Calculated properties

Task: estimate the DFT (r2SCAN) result for a-InGaZnO4 + 1 H2O (incorporated molecularly or as 2 OH) (charge 0, as two hydroxyls, with O bonded to Ga at 1.87 Å, In at 2.23 Å, and O bonded to Zn at 1.99 Å, In at 2.12 Å) (remark: a learned potential made the glass).
Answer: highest harmonic frequency from a partial Hessian of the defect atoms only 3484 1/cm and average partial charge of that oxygen from Bader analysis -1.29 e